(0 1 0) ordered Na0.5Li0.5AlO2 surface (space group #12), 7.1 Å thick film | DFT (PBE) | valence band maximum below the vacuum level 5.2 eV